Compound	System	Method	Mean Born dynamical charge of Er [e]	Mean Born dynamical charge of Hf [e]	Mean Born dynamical charge of Zr [e]	Mean Born dynamical charge of O [e]
polar orthorhombic (Pca21) Hf0.5Zr0.5O2 with Er on 6.25% of the cation sites and compensating vacancies on 1.56% of the O sites	(001) film at -2% biaxial strain, one quasi-random Hf15Zr15Er2O63 cell	r2SCAN+rVV10	3.94	5.22	5.30	-2.63